{"compound": "monoclinic Ag2Pt3HfSe6", "space_group": "Cm", "method": "r2SCAN", "calculated bandgap [eV]": 0.00}
{"compound": "orthorhombic lead fluoroberyllate (PbBeF4)", "space_group": "Pnma", "method": "r2SCAN+rVV10", "calculated Eg^dir [eV]": 5.87}
{"compound": "trigonal In19As14Te7", "space_group": "P31m", "method": "r2SCAN+rVV10", "heat of formation [eV/atom]": -0.34}
{"compound": "InSnSbTe", "space_group": "R3m", "method": "r2SCAN+rVV10", "density [g/cm³]": 6.89, "energy above the lowest-energy combination of other phases [meV per atom]": 58, "cohesive energy Ec [eV/atom]": 3.04, "N(EF) [per eV per atom]": 0.38}
{"compound": "orthorhombic Be3SeS2", "space_group": "Pmc2_1", "method": "HSE06", "net magnetization [μB/atom]": 0.00}
{"compound": "hexagonal NaSc4As2Te3", "space_group": "P6_3/mmc", "method": "r2SCAN", "bulk modulus K [GPa]": 57}
{"compound": "tetragonal LiCuP2S6", "space_group": "P4_2/m", "method": "r2SCAN", "volume [Å^3/atom]": 22.2}
{"compound": "orthorhombic BaLu2Hf4S12", "space_group": "Cmcm", "method": "DD-RSH-CAM with spin-orbit coupling", "calculated DD-RSH-CAM minimum direct gap minus fundamental gap [eV]": 0.48}
{"compound": "(001)-oriented tetragonal Hf2TaC3 surface", "space_group": "I4/mmm", "method": "r2SCAN", "vacuum work function [eV]": 3.28}
{"compound": "rhombohedral Ga2OSe2", "space_group": "R-3m", "method": "rev-vdW-DF2", "density [g/cm³]": 4.56, "energy above the lowest-energy combination of other phases [meV per atom]": 116}
{"compound": "trigonal Ga23Sn2As11P12", "space_group": "P3m1", "method": "HSE06", "volume [Å^3/atom]": 22.1}
{"compound": "LiBa2Th2ONF8", "space_group": "I-4m2", "method": "r2SCAN+rVV10", "net magnetization [μB/atom]": 0.00}
{"compound": "orthorhombic MgCoCrO4", "space_group": "Imma", "method": "HSE06", "calculated Eg^dir [eV]": 3.61}
{"compound": "rhombohedral Sr2Ir3Ga", "space_group": "R-3m", "method": "r2SCAN", "volume [Å^3/atom]": 19.1}
{"compound": "(111)-oriented cubic IrGe2 surface", "space_group": "Fm-3m", "method": "r2SCAN", "surface formation energy [J m⁻²]": 0.84}
{"compound": "monoclinic CuNi3O5", "space_group": "Cm", "method": "r2SCAN", "volume [Å^3/atom]": 9.7}